r²SCAN predicts that Mn3WO6 [#146] has a net magnetization of 0.0 μB/atom.

HSE gives KHB2O4 [#1] a heat of formation of -2.2 eV per atom.

r²SCAN+D4 predicts that RhTi2Te4 [#164] has a net magnetization of 0.1 μB/atom.

r²SCAN gives MnFe2Co3 [#164] a largest atom-resolved magnetic moment of 3.26 μB, a Js of 2.37 T, an unsigned degree of spin polarisation at EF of 78 % and an E(lowest non-FM order) − E(FM) of 210 meV per magnetic atom.

r²SCAN gives VMoRe2 [#225] a volume of 15 Å^3/atom.

r²SCAN+U predicts that K5Co2Fe3O10 [#122] has a heat of formation of -1.6 eV per atom.

GGA-PBE gives BaSb [#92] a computed Eg^dir of 0.92 eV.

r²SCAN gives Sr2TeOF6 [#9] a mass per unit volume of 4.52 g/cm³, an E_hull (compound itself excluded from the hull) of 60 meV/atom and an energy of cohesion of 4.61 eV per atom.

r²SCAN predicts that K3La2Ta3O12 [#1] has a net magnetization of 0.0 μB/atom.

a fit to the RPA's screening (on r²SCAN's bands) gives Tl2HgCl4 [P4/mmm] a range-separation parameter μ of 1.19 Å⁻¹.

r²SCAN+rVV10 predicts that NaNbSe2 [#194] has a heat of formation of -1.2 eV per atom.

r²SCAN+rVV10 predicts that chalcopyrite MgSiAs2 has a mass per unit volume of 3.62 g/cm³, an E_hull (compound itself excluded from the hull) of -21 meV/atom and an energy of cohesion of 3.60 eV per atom.

r²SCANh gives LiMgP [P42/mmc] a heat of formation of -0.9 eV per atom.

r²SCAN with spin-orbit coupling, self-consistent gives AcMnGe [P4/nmm] a self-consistent r2SCAN magnetocrystalline anisotropy constant K of 5.19 MJ/m³ and a MCA energy per magnetic atom calculated self-consistently with r²SCAN of 2.444 meV.

r²SCAN gives Ba4PbBi2O10 [I4/mmm] a mass per unit volume of 7.62 g/cm³, an E_hull (compound itself excluded from the hull) of 14 meV/atom, an energy of cohesion of 4.66 eV per atom and a total DOS at the Fermi energy of 0.07 per eV per atom.

HSE06 with spin-orbit coupling gives NaInTe2 [#140] a HSE06 direct–fundamental gap difference including SOC of 0.27 eV and a decrease in the HSE06 bandgap on including SOC of 0.11 eV.

GGA-PBE predicts that La3AlO [#221] has a mass per unit volume of 5.96 g/cm³, an E_hull (compound itself excluded from the hull) of -18 meV/atom, an energy of cohesion of 5.17 eV per atom and a total DOS at the Fermi energy of 0.54 per eV per atom.

r²SCAN predicts that Cr3TiS6 [Cmc21] has a largest atom-resolved magnetic moment of 2.72 μB, a Js of 0.00 T and an E(lowest non-FM order) − E(FM) of -12 meV per magnetic atom.

r²SCAN predicts that Ba3Ca3Sb4 [Pmc21] has a volume of 39 Å^3/atom.

HSE gives RbSnF3 [#159] a computed Eg of 5.2 eV.

r²SCAN+rVV10 predicts that YPaSe4 [#10] has a net magnetization of 0.0 μB/atom.

r²SCAN gives Sr2HfTiO6 [#7] a volume of 13 Å^3/atom.

HSE gives K2NaSbS3 [Cc] a computed Eg of 3.5 eV.

r²SCAN predicts that AgScTi2Te6 [#162] has a heat of formation of -0.8 eV per atom.